Task: estimate the hybrid DFT (HSE06) result for tetragonal Cs2KMnCl6 (I4/mmm, #139).
Answer: calculated direct band gap 1.71 eV

Q: What does DFT (r2SCAN) give for tetragonal SrY2In3 (P4/mmm, #123)?
A: The formation energy per atom is -0.58 eV atom⁻¹.